Calculated properties

We ran r2SCAN on HSE06 geometries on O$_{\mathrm{N}}$-Sc$_{\mathrm{Al}}$ in wurtzite aluminium nitride (#186) (charge 0, spin 1/2, about C1 symmetry, nucleus: Sc with 3 N at 2.02 to 2.13 Å and 1 O at 2.14 Å, part of the defect and with the most spin) and found that its Voronoi atomic spin population ρ is 0.367 electrons.

When the reaction Cu(acac)2(g) + 3/2 [AlCl3]2(g) + 5/2 H2(g) → CuAl(s) + 2 Al(acac)Cl2(g) + 5 HCl(g) (acac: acetylacetonate) is calculated with r2SCAN+rVV10//rev-vdW-DF2 (remark: this method missed its lab check, putting depositions too far uphill), the E$_{elec}$(products) − E$_{elec}$(reactants) is 1.10 eV, the ΔG$_{rxn}$ (200 °C, each gas at 1 bar) is -0.28 eV, the ΔG$_{rxn}$ (300 °C, each gas at 1 bar) is -0.57 eV and the ΔG$_{rxn}$ (400 °C, each gas at 1 bar) is -0.85 eV.

When Hf on Si's site next to interstitial Cu in alpha-quartz SiO2 (P3221) (charge 0, spin 1/2, about C1 symmetry, nucleus: Cu with 2 O at 2.14 to 2.17 Å and 1 Hf at 2.61 Å, part of the defect and with the most spin) is calculated with PBEsol on HSE06 geometries (remark: this charge is never the stable one), the Voronoi atomic spin population ρ is 0.430 electrons.

We ran r2SCAN+rVV10 on the reaction SiH3(NiPr2) → SiH3* + NiPr2* (dissociative adsorption) on clean (110) surface of InP (A = 1.47 nm² per surface cell) (remark: not checked against measurements) and found that its precursor-state adsorption energy before reaction (negative = bound) is -0.86 eV, its product energy referenced to the separated reactants is -0.41 eV and its reaction energy relative to the separated reactants, product at the best site found is -0.48 eV.

When the reaction O-H* + Ta(NMe2)5 → O-Ta(NMe2)4* + HNMe2 (first ligand exchange) on amorphous InGaZnO$_4$ with 6.9 OH/nm² (A = 1.16 nm² per surface cell) is calculated with RPBE//r2SCAN+rVV10 (remark: r2SCAN+rVV10 missed its lab check on barriers; a barrierless path may exist; one patch of a glass that a learned potential made; other bonds change too; the saddle may be that of another motion), the E$_a$,overall incl. desorption (largest energy increase from any state to a later one) is 1.11 eV.

We ran r2SCAN on PdSi (palladium monosilicide) (#62) (MnP structure with b < a < c, under uniaxial tensile stress in the [100] direction) (remark: past the first instability in r2SCAN) and found that its lowest vibrational frequency of a small supercell strained 15% in tension (rigid translations removed, imaginary shown as negative) is -0.72 THz and its lowest vibrational frequency of a small supercell strained 17.5% in tension (rigid translations removed, imaginary shown as negative) is -1.83 THz.

We ran ωB97X-D3(BJ) on the transition state of the gas-phase protolysis BBr3 + (CH3)3CNH2 → BBr2NHC(CH3)3 + HBr (singlet path) and found that its r_H–Br (forming bond) is 1.88 Å and its Mayer bond order of the forming H-Br bond is 0.45.

When the aqueous cleavage of the Ga-O bond of Ga(OH)2(H2O)-OIn(OH)2(H2O) (a cluster model of an oxide of In, Ga, Zn or Sn, such as IGZO or ITO) by oxalic acid (3 extra explicit H2O, [etchant] = 1 M, incoming ligand coordinates to the metal first) is calculated with PBE0-D3(BJ)/SMD//B3LYP-D4 (remark: this method missed its lab check; the metal has fewer neighbors than in many solids, so may react far more easily than its film; the metal may hold too few waters; ωB97M-V's barriers on metals are below measured ones; forms with a further bridge, which can be much lower, were left out), the log10(k$_{Eyring}$/s⁻¹) per bond at 25 °C with 1 mol/L etchant is 3.9.

We ran transition-state theory with Eckart tunneling on PBE0-D3(BJ)//ωB97X-D3(BJ) on the gas-phase oxidative addition Co(CH2CHCH2)(CO)2 + HI → CoH(CH2CHCH2)I(CO)2 (remark: the same calculation in ωB97M-V missed its lab check on rates; overstated, as the saddle lies below the reactants; may be far slower at low pressure) and found that its log10 k$_{HPL}$ at 100 °C (k in cm³/molecule/s) is -12.6, its log10 k$_{HPL}$ at 200 °C (k in cm³/molecule/s) is -12.8, its log10 k$_{HPL}$ at 300 °C (k in cm³/molecule/s) is -13.0 and its log10 k$_{HPL}$ at 400 °C (k in cm³/molecule/s) is -13.1.

When the gas-phase protolytic ligand exchange SiCl(CH$_3$)$_2$(N(CH$_3$)$_2$) + HCl → SiCl$_2$(CH$_3$)(N(CH$_3$)$_2$) + CH$_4$ is calculated with transition-state theory with Eckart tunneling on PW6B95-D3(BJ)//ωB97X-D3(BJ) (remark: the same calculation in ωB97M-V missed its lab check on rates), the log10 k$_{HPL}$ at 100 °C (k in cm³/molecule/s) is -34.3, the log10 k$_{HPL}$ at 200 °C (k in cm³/molecule/s) is -29.9, the log10 k$_{HPL}$ at 300 °C (k in cm³/molecule/s) is -27.0 and the log10 k$_{HPL}$ at 400 °C (k in cm³/molecule/s) is -24.9.

We ran r2SCAN on gold diffusion along the CSL heterointerface of Rh(111) and Al-terminated α-phase Al$_2$O$_3$(0001) (coincidence-site match of 3:1 surface cells, θ = 30°, Al$_2$O$_3$ strain -2.2%, -2.2%) (remark: this method missed its lab check; an idealized interface; the cell's two interfaces act on each other across the thin layer) and found that its energy change on segregation from the lowest-energy site in bulk Rh (negative if energetically favourable) is -0.25 eV.

When Ga on Si's site next to Sb on Si's site in diamond cubic Si (Fd-3m) (in its lowest form at each charge) is calculated with HSE06, the relaxation volume of the defect with charge 0 is 14.5 Å3, the formation energy sensitivity to equibiaxial tensile strain in the (001) plane for the defect with charge 0, ∂E$_{form}$/∂ε is -111 meV/%, the minimum ∂E$_{form}$/∂ε over orientations, uniaxial tension along [110] with lateral relaxation, charge state 0 is -54 meV/% and the strain sensitivity of the defect formation energy under [110] uniaxial tensile stress, signed maximum over orientations (q = 0) is -50 meV/%.

When V$_{\mathrm{Pd}}$ in Pd$_2$Si (dipalladium silicide) (#189) is calculated with r2SCAN (remark: not checked against measurements; the crystal distorts easily, so it may depend on the cell), the migration volume in the basal plane is 9.6 Å3.

We ran binary-encounter-Bethe (BEB) theory on Hartree-Fock orbitals with an ωB97M-V threshold on gaseous MnCp(CO)(N2) (name: carbonyl(cyclopentadienyl)(dinitrogen)manganese) (remark: not checked against measurements; a ground state's spin is unsure) and found that its k$_{ion}$ (Maxwellian electrons, k$_{BT}$ = 2 eV) is 8.5e-16 m³/s, its k$_{ion}$ (Maxwellian electrons, k$_{BT}$ = 3 eV) is 4.7e-15 m³/s, its k$_{ion}$ (Maxwellian electrons, k$_{BT}$ = 5 eV) is 2.4e-14 m³/s and its k$_{ion}$ (Maxwellian electrons, k$_{BT}$ = 10 eV) is 1.2e-13 m³/s.

We ran LAK on r2SCAN geometries on a Zn atom (bonded to 4 O; 3.49 Å from the defect) at an O vacancy (charge 0; the missing O was bonded to 1 In and 3 Zn; nearest metals Zn at 1.5 Å, Zn at 2.0 Å, Zn at 2.4 Å, In at 2.5 Å and Zn at 3.1 Å) in amorphous In-Zn oxide (In:Zn = 1:5) (remark: such values missed their lab check; a learned potential made the glass; the sign means little, as η is near 1) and found that its C_Q(⁶⁷Zn) is -16.6 MHz.

When Co$_{\mathrm{Ti}}$ in anatase titania (charge +2, spin 3/2, about C1 symmetry, nucleus: O with 3 Ti at 1.91 to 2.00 Å, 4.19 Å from the atom with the most spin) is calculated with HSE06 (remark: a lower, rearranged state exists), the smallest-magnitude principal value of the ¹⁷O hyperfine tensor is -0.40 MHz, the ¹⁷O A-tensor eigenvalue of intermediate magnitude is -0.43 MHz, the ¹⁷O principal hyperfine coupling constant (largest in magnitude) is -5.63 MHz and the core contribution to the ¹⁷O Fermi contact term is 1.36 MHz.